Calculated properties

| formula | space group | functional | remark | mixing enthalpy with respect to Pmmn Pb2SnS3 and Pmmn Cd2SnS3 [meV atom⁻¹] |
|---|---|---|---|---|
| cadmium lead tin sulfide Cd3PbSn2S6 | #6 | LDA | doubtful: it includes the strain energy of another functional's geometry | 13.13 |